Computed values

Crystal & Symmetry & System & Theory & Remark & Formation energy per atom [eV per atom] \\
\hline
hexagonal Ag$_{12}$Al$_{5}$In & P$\bar{6}$2m & - & GAM & - & 0.04 \\
monoclinic Li$_{2}$SnGeTe$_{4}$ & Cm & - & SevenNet-0 (machine-learned potential) & - & -0.47 \\
trigonal NbMo$_{2}$S$_{4}$Se$_{2}$ & P3m1 & - & rev-vdW-DF2 & - & -0.93 \\
orthorhombic TaIr$_{2}$ & Cmcm & - & DFT (PBEsol) & - & -0.60 \\
orthorhombic YRu$_{2}$GaC & Cmcm & - & DFT (PBEsol) & - & -0.40 \\
monoclinic Co$_{2}$Pt & C2/m & spins ferromagnetic & r2SCAN meta-GGA & doubtful: it includes the strain energy of another functional's geometry & -0.07 \\
tetragonal CoAu$_{7}$Si$_{2}$ & I4/mmm & - & MACE-MPA-0 (machine-learned potential) & - & 0.11 \\
SnGe2Pb2 & Imm2 & - & LAK & doubtful: it includes the strain energy of another functional's geometry & 0.18 \\
KNaBa2Br6 & R3 & - & BLYP & doubtful: it includes the strain energy of another functional's geometry & -2.26 \\
InGaF6 & R-3 & - & HSE06 hybrid DFT & - & -2.73 \\
orthorhombic VTe$_{2}$ & Pnnm & - & DFT (PBEsol) & not the ground state & -0.30 \\
Li2Al2SeS3 & P1 & P1 order with 58% unlike pairs & SG4 & doubtful: it includes the strain energy of another functional's geometry & -1.06 \\
monoclinic K$_{2}$Li$_{2}$HfSe$_{4}$ & C2/m & - & PET-OMAD-S+D3(BJ) (machine-learned potential) & - & -1.35 \\
GaNi6Si & P4/mmm & - & r2SCAN meta-GGA & - & -0.37 \\
PdV2AsTe & P21/m & - & r2SCAN meta-GGA & - & -0.34 \\
cubic Mn$_{3}$Pt & Pm$\bar{3}$n & - & DFT-LDA & doubtful: it includes the strain energy of another functional's geometry & 0.56 \\
orthorhombic Pd$_{6}$AlSb & Amm2 & - & DFT-LDA & doubtful: it includes the strain energy of another functional's geometry & -0.53 \\
Cr2PdCu & P4/mmm & - & DFT (PBEsol) & - & 0.18 \\
HgBiP & R3m & - & r2SCAN meta-GGA & doubtful: it relaxed to a cell whose proportions differ from the given one's by over 8% & 0.15 \\
hexagonal Au$_{2}$SnBi & P$\bar{6}$m2 & - & r2SCAN meta-GGA & - & -0.06 \\
Fr2ZrH6 & P-3m1 & - & HSE06 hybrid DFT & - & -0.08 \\
Hg2SnSTeSe & Cmcm & - & PET-OMat-S (machine-learned potential) & - & -0.14 \\
cubic NbV$_{4}$Co & F$\bar{4}$3m & - & DFT (PBEsol) & - & 0.17 \\
orthorhombic Hf$_{3}$Zr$_{2}$TiAu$_{6}$ & Cmm2 & - & r2SCAN meta-GGA & - & -0.56 \\